DFT results

[SevenNet-l3i5+D3(BJ) (machine-learned potential)] Cs3LaI6 (space group P42/m), Se substituting for I (5-fold site), 1 in 24: substitutional energy = 1.49 eV
[r²SCAN] Nb2FePtSn2 (space group Fdd2, orthorhombic), substitutional P impurity at the Sn site (P(Sn)), 1 in every 8 substituted: substitutional energy = 0.22 eV
[SevenNet-0+D3(BJ) (machine-learned potential)] Cd6ZnS7 (space group F222), Ga substituting for Cd (site 1 of 3), 1 in 12: substitutional energy = -0.23 eV
[BEEF-vdW] zinc-blende ZnS (space group F-43m), Ta substituting for Zn, 1 in 27 (remark: doubtful: it includes the strain energy of another functional's geometry): substitutional energy = 3.45 eV
[PBEsol] LaRhPdGa2 (space group I-4m2), Ag substituting for Pd, 1 in 5: substitutional energy = 1.35 eV
[optB88-vdW] BaIr2Sn2 (space group Cmme, orthorhombic), substitutional Rh impurity at the Ir site (Rh(Ir)) (4-fold site), 1 in every 12 substituted (remark: doubtful: it includes the strain energy of another functional's geometry): substitutional energy = -0.55 eV
[r2SCAN+D4] MgCdSSe (space group P3m1, trigonal), substitutional Sb impurity at the S site (Sb(S)) (next to 3 Cd and 1 Mg), 1 in every 8 substituted (remark: doubtful: it includes the strain energy of another functional's geometry): substitutional energy = 3.24 eV
[r²SCAN] BaNiO3 (space group P63mc, hexagonal), substitutional Mg impurity at the Ni site (Mg(Ni)), 1 in every 6 substituted (remark: doubtful): substitutional energy = -0.15 eV
[PBEsol] full-Heusler MnFe2Si, substitutional In impurity at the Mn site (In(Mn)), 1 in every 8 substituted: substitutional energy = 1.93 eV
[HSE06] Hf3Ge2 (space group P4/mbm, tetragonal), substitutional Li impurity at the Hf site (Li(Hf)) (4-fold site), 1 in every 18 substituted: substitutional energy = 1.17 eV
[PBEsol] BaCoSi2 (space group Pmmn), Ca substituting for Ba, 1 in 8: substitutional energy = 0.21 eV
[SCAN+rVV10] Cu2ZnSnS4 (space group I-4), Te substituting for Zn, 1 in 4 (remark: doubtful: it includes the strain energy of another functional's geometry): substitutional energy = 3.68 eV
[HSE06] MnNi3S4 (space group P-43m, cubic), substitutional As impurity at the S site (As(S)), 1 in every 16 substituted: substitutional energy = 0.72 eV
[HSE06] LaRhSi (space group P213), Ge substituting for Si, 1 in 8 (remark: doubtful: it includes the strain energy of another functional's geometry): substitutional energy = 0.25 eV
[mBEEF] InBi (space group P63mc), Te substituting for Bi, 1 in 18: substitutional energy = -0.30 eV
[r²SCAN] MgHg3Zn2S6 (space group Cm, monoclinic), substitutional Cl impurity at the S site (Cl(S)) (next to 2 Hg and 2 Zn), 1 in every 18 substituted: substitutional energy = 0.40 eV
[r²SCAN] Na2PdS2 (space group Cmc21, orthorhombic), substitutional Ca impurity at the Na site (Ca(Na)) (7-fold site), 1 in every 12 substituted: substitutional energy = -1.30 eV
[BEEF-vdW] Sb2AsS2 (space group C2/m, monoclinic), substitutional Ta impurity at the Sb site (Ta(Sb)) (5-fold site), 1 in every 12 substituted: substitutional energy = -0.56 eV
[HSE06] AgZn2AlTe4 (space group I-42m), Ga substituting for Al, 1 in 4 (remark: doubtful: it includes the strain energy of another functional's geometry): substitutional energy = 0.38 eV
[r2SCAN+rVV10+SOC] Ti4InN (space group P21/m, monoclinic), substitutional Cd impurity at the In site (Cd(In)), 1 in every 4 substituted (remark: doubtful: it includes the strain energy of another functional's geometry): substitutional energy = 0.63 eV
[r²SCAN] BaWN3 (space group P1, triclinic), substitutional O impurity at the N site (O(N)) (site 5 of 6), 1 in every 18 substituted: substitutional energy = -3.34 eV
[vdW-DF] Te (space group P3121, trigonal), substitutional Cu atom (Cu(Te)), 1 in every 27 substituted (remark: doubtful: it includes the strain energy of another functional's geometry): substitutional energy = 1.08 eV
[r2SCAN-L] V6Cr5Al (space group C2/m), Mn substituting for V (next to 1 Al, 7 Cr and 6 V), 1 in 12 (remark: doubtful: it includes the strain energy of another functional's geometry): substitutional energy = 0.06 eV
[MACE-MPA-0 (machine-learned potential)] ZrNiCuAl (space group F-43m, cubic), substitutional Pb impurity at the Al site (Pb(Al)), 1 in every 8 substituted: substitutional energy = 1.42 eV